compound  system  functional  remark  mean bond length of Bi [Å]  effective coordination number of Bi  mean bond length of Al [Å]  effective coordination number of Al
BiAlO₃ (4H)  stress-free, space group Cmc21  r2SCAN+rVV10  not checked against measurements; the 4H hexagonal cell's phonons weren't tested  2.238  4.1  1.844  5